DFT results

Formula	Symmetry	Case	Method	Remark	Result
Ta11Nb	Cmmm	(010) surface, 7.0 Å film	r²SCAN	-	surface energy 2.61 J/m2
trigonal As2GaIn5P4	P3m1, no. 156	neutral arsenic-on-phosphorus antisite defect (As(P)) (site 1 of 4), 36-atom cell, μ_i = μ_i(pure element)	HSE	doubtful: it includes the strain energy of another functional's geometry	formation energy -0.05 eV